Computed values

Sc2GaN3 (space group P-3m1), (10-10) surface, 8.1 Å film | DFT (PBEsol) | surface energy: 2.85 J/m²
zincblende GaAs (110) surface (space group F-43m), 4.0 Å film | DFT-LDA | surface energy: 0.67 J/m²; vs expt.: surface energy 0.86 J/m² (zinc-blende, (110) face)
Al2GeSiO7 (space group Cm), (010) surface, 11.8 Å film | rigid-ion Morse (force field) | surface energy: 2.48 J/m²
Ga2AlP3 (010) surface (space group Imm2), 11.7 Å film | r2SCAN+D3(BJ) | surface energy: 1.04 J/m²
wilkmanite (Ni3Se4) (space group C2/m), (001) facet, 5.3 Å film | DFT (PBEsol) | surface energy: 0.85 J/m²
Li2GaAlO4 (010) surface (space group C2/m), 5.7 Å film | SevenNet-0 (machine-learned potential) | surface energy: 1.50 J/m²
ullmannite NiSbS (001) surface, 11.9 Å film | DFT (PBE) | surface energy: 0.44 J/m²
hexagonal close-packed Ni (0001) surface, 4.0 Å film | EAM (force field) | surface energy: 1.59 J/m²; vs expt.: Ni (Fm-3m): mean surface energy 1.9 J/m² (at high temperature, weighted wire creep)
LiTiO2 (100) surface (space group I41/amd), 6.1 Å film | DFT (PBE) | surface energy: 0.89 J/m²
Pt2GeSi (001) surface (space group P21/c), 3.7 Å film | DFT (PBEsol) | surface energy: 1.14 J/m²
PVO4 (100) surface (space group I-4), 10.5 Å film | PET-OMat-S (machine-learned potential) | surface energy: 0.62 J/m²
γ-TiAl (110) surface, 17.9 Å film | EAM (force field) | surface energy: 1.18 J/m²